DFT results

Compound & Method & Remark & Result \\
\hline
α-W (110)/Gd₂Sn₂O₇ (110) contact & r2SCAN+rVV10 with HSE06 band edges & this method failed a lab check: a barrier's change between two metals on one substrate; 4f levels left out & Schottky barrier Φ_n 0.674 eV; Schottky barrier Φ_p 3.88 eV \\
ZrB₂ (11-20)/hexagonal GaN (11-20) contact, lattice match 3 & r2SCAN+rVV10 with HSE06 band edges & this method failed a lab check: a barrier's change between two metals on one substrate & Schottky barrier Φ_n 0.590 eV; Schottky barrier Φ_p 2.61 eV \\
Al (111)/single-layer PdSe₂ & r2SCAN+rVV10 with HSE06 band edges & the sheet didn't stay whole; this method failed a lab check: a barrier's change between two contacts, against spectra & Schottky barrier Φ_n 0.870 eV; Schottky barrier Φ_p 1.37 eV \\
Ag (111)/ZrGeO₄ (001) contact & r2SCAN+rVV10 with HSE06 band edges & this method failed a lab check: a barrier's change between two metals on one substrate & Schottky barrier Φ_n 1.15 eV; Schottky barrier Φ_p 4.67 eV \\
monolayer Sb2Te3 on ZrSiSe & r2SCAN+rVV10 with HSE06 band edges & this method failed a lab check: a barrier's change between two contacts, against spectra & Schottky barrier Φ_n 0.322 eV; Schottky barrier Φ_p 0.412 eV \\
MoB₂ (10-14)/CaS (100) contact & r2SCAN+rVV10 with HSE06 band edges & this method failed a lab check: a barrier's change between two metals on one substrate & Schottky barrier Φ_n 1.23 eV; Schottky barrier Φ_p 2.17 eV \\
In (110)/In₂O₃ (100) contact & r2SCAN+rVV10 with HSE06 band edges & this method failed a lab check: a barrier's change between two metals on one substrate & Schottky barrier Φ_n -0.331 eV; Schottky barrier Φ_p 2.93 eV \\
amorphous Al0.6La0.4O1.5 on 4H-SiC & r2SCAN with hybrid band edges & a learned potential made the glass; this method failed a lab check: barrier for electrons & electron injection barrier 1.01 eV \\
Ho–AlSb (001) interface & r2SCAN with HSE06 band edges & this method failed a lab check: a barrier's change between two contacts on one III–V crystal; this method failed a lab check: a barrier's change between two nitrides or other such compounds on Si or Ge; 4f levels left out & Schottky barrier Φ_n 0.599 eV; Schottky barrier Φ_p 0.973 eV \\
WC–ZnS (110) interface & r2SCAN with HSE06 band edges & this method failed a lab check: a barrier's change between two contacts on one III–V crystal; this method failed a lab check: a barrier's change between two nitrides or other such compounds on Si or Ge & Schottky barrier Φ_n 0.757 eV; Schottky barrier Φ_p 2.60 eV \\
TaSi₂–InGaP₂ (110) interface & r2SCAN with HSE06 band edges & this method failed a lab check: a barrier's change between two contacts on one III–V crystal; this method failed a lab check: a barrier's change between two nitrides or other such compounds on Si or Ge & Schottky barrier Φ_n 0.856 eV; Schottky barrier Φ_p 0.877 eV \\
P-6m2 MoC(11-20) on P63/mmc BN(0001) & r2SCAN+rVV10 with HSE06 band edges & this method failed a lab check: a barrier's change between two metals on one substrate & Schottky barrier Φ_n 2.70 eV; Schottky barrier Φ_p 2.81 eV \\
TiGe₂–Ga₂AsP (001) interface & r2SCAN with HSE06 band edges & this method failed a lab check: a barrier's change between two contacts on one III–V crystal; this method failed a lab check: a barrier's change between two nitrides or other such compounds on Si or Ge & Schottky barrier Φ_n 0.938 eV; Schottky barrier Φ_p 0.869 eV \\
YH₂ (111)/SrO (100) contact & r2SCAN+rVV10 with HSE06 band edges & this method failed a lab check: a barrier's change between two metals on one substrate & Schottky barrier Φ_n 1.29 eV; Schottky barrier Φ_p 3.49 eV \\
Ta₂C (0001)/4H SiC (0001)A contact & r2SCAN+rVV10 with HSE06 band edges & this method failed a lab check: a barrier's change between two metals on one substrate & Schottky barrier Φ_n 1.76 eV; Schottky barrier Φ_p 1.39 eV \\
Zr₃O (0001)/MgO (100) contact & r2SCAN+rVV10 with HSE06 band edges & this method failed a lab check: a barrier's change between two metals on one substrate & Schottky barrier Φ_n 2.09 eV; Schottky barrier Φ_p 4.60 eV \\
V₂GaC (0001)/cubic ZnS (110) contact, lattice match 3 & r2SCAN+rVV10 with HSE06 band edges & this method failed a lab check: a barrier's change between two metals on one substrate & Schottky barrier Φ_n 0.794 eV; Schottky barrier Φ_p 2.61 eV \\
Ti (0001)/GaGeTe (0001) contact & r2SCAN+rVV10 with HSE06 band edges & this method failed a lab check: a barrier's change between two metals on one substrate & Schottky barrier Φ_n 0.416 eV; Schottky barrier Φ_p 0.388 eV \\
Pm-3n V3Sn(110) on Amm2 BaTiO3(010) & r2SCAN+rVV10 with HSE06 band edges & this method failed a lab check: a barrier's change between two metals on one substrate & Schottky barrier Φ_n 0.125 eV; Schottky barrier Φ_p 3.39 eV \\
Cd(0001) on ZnWO4(010) (wolframite structure) & r2SCAN+rVV10 with HSE06 band edges & - & Schottky barrier Φ_n 0.391 eV \\
IrO₂ (110)/single-layer MoS₂ & r2SCAN+rVV10 with HSE06 band edges & this method failed a lab check: a barrier's change between two contacts, against spectra & Schottky barrier Φ_n 1.08 eV; Schottky barrier Φ_p 0.997 eV \\
interface between amorphous Al₀.₈Nd₀.₂O₀.₉₁N₀.₃₉ and GaN & r2SCAN with hybrid band edges & a learned potential made the glass; this method failed a lab check: barrier for electrons; 4f levels left out & electron injection barrier 1.78 eV \\
Au (111)/trigonal La₂O₃ (0001) contact & r2SCAN+rVV10 with HSE06 band edges & this method failed a lab check: a barrier's change between two metals on one substrate & Schottky barrier Φ_n 2.95 eV; Schottky barrier Φ_p 2.32 eV \\
TaIr₃ (111)/AlN (11-20) contact & r2SCAN+rVV10 with HSE06 band edges & this method failed a lab check: a barrier's change between two metals on one substrate & Schottky barrier Φ_n 3.09 eV; Schottky barrier Φ_p 2.55 eV \\